r²SCAN+rVV10 predicts that the band of the symmetric N-C stretch of CH3 bonded to N (3 modes per cell) at the reacting site after the step Hf-O-H* + Zr(NMe2)4 → Hf-O-Zr(NMe2)3* + HNMe2 (earlier: HfCl4 binds at O-H and loses Cl as HCl, then H2O replaces the grafted group's Cl with OH, releasing HCl (three times)) on α-cristobalite SiO2(101) surface with 4.9 single silanol groups per nm² (computational cell 1.6 nm² in area) (remark: the product may have lower forms) has a ⟨d⟩ of the stretching bonds of 1.453 Å, a Cartesian force constant of the bonded pair projected onto the bond axis of 19.8 eV/Å² and a relative contribution of the named vibration to the band of 80 %.